LaMn6CoO12 (C2/m); PBE+U; lattice constant a: 10.73 Å; lattice constant b: 7.436 Å; lattice constant c: 7.597 Å; β of the conventional cell: 134.8 °